First-principles data

Within DFT-r2SCAN, Hf-doped Σ5 (001) twist grain boundary in fcc Rh (most stable site, one solute atom per 0.72 nm²) is found to have a minimum Hf-Rh distance from the solute of 2.76 angstrom, a Bader charge of solute Hf of 1.81 e and a site volume of the Hf solute from Voronoi tessellation of 15.8 Å^3.